First-principles data

With LDA, we obtain for CrSe (chromium(II) selenide) (Cmcm) a net magnetic moment of 1.93 μB/atom.
Calculations on BaIrGeO6 (P312) with PBEsol yield a net magnetic moment of 0.21 μB/atom.
With PBEsol, we obtain for Co₇K₄O₁₆ (P2₁) (remark: doubtful: two programs disagree under PBEsol) a net magnetic moment of 0.41 μB/atom.
With LDA, we obtain for WMoCo (P3m1) a net magnetic moment of 0.28 μB/atom.